First-principles data

When La6LuY2Ir (Cmcm, #63) is calculated with DFT-r2SCAN, the E_f is -0.19 eV/atom.

We ran DFT-r2SCAN on CoPt2 (Immm) and found that its E_f is -0.10 eV/atom.

We ran DFT-r2SCAN on TlAuSe2 (Pmmm, #47) and found that its E_f is -0.24 eV/atom.

When Pd2OF2 (C2/c, #15) is calculated with DFT-r2SCAN, the E_f is -1.06 eV/atom.

We ran r2SCAN+D4 on SeICl3 (I-43m, #217) and found that its E_f is -0.32 eV/atom.

When NaCaBi (P63/mmc, #194) is calculated with r2SCAN+rVV10, the E_f is -0.83 eV/atom.

When Pr2CoAlO6 (P21/c) is calculated with DFT-r2SCAN, the E_f is -3.02 eV/atom.

We ran r2SCAN+rVV10 on Gd2Ti5Te12 (P-3, #147) and found that its E_f is -0.99 eV/atom.

We ran DFT-r2SCAN on Ni6Be3C (Cmmm, #65) and found that its E_f is -0.19 eV/atom.

When Mn2NiPtSb2 (R3m, #160) is calculated with DFT-r2SCAN, the E_f is -0.48 eV/atom.

We ran DFT-r2SCAN on Cu2MgAl2Te5 (C2, #5) and found that its E_f is -0.53 eV/atom.

When CoVO3 (Pnma, #62) is calculated with DFT-r2SCAN, the E_f is -2.06 eV/atom.

We ran DFT-r2SCAN on EuAlSiN3 (P21, #4) and found that its E_f is -1.46 eV/atom.

When TlMo6S8 (R-3) is calculated with DFT-r2SCAN, the E_f is -0.78 eV/atom.

When Lu2Sc7Cl11 (Amm2) is calculated with DFT-r2SCAN, the E_f is -1.81 eV/atom.

When aluminum selenide (Cc, #9) is calculated with r2SCAN+rVV10, the E_f is -0.99 eV/atom. Experimentally, it has a formation enthalpy of -566.9 kJ/mol (monoclinic, 298.15 K).